Computed values

r2SCAN+rVV10 gives SiMeCl3 adsorbed on Si(100)-(2×1), with one Cl on each dimer atom (coverage 0.85 per nm², intact) a shortest nonbonded distance from adsorbate Cl to surface Cl of 3.62 Å, a largest change in Si-Cl bond length on adsorption of 0.005 Å, a largest change in Si-C bond length on adsorption of -0.001 Å and a largest change in C-H bond length on adsorption of 0.000 Å.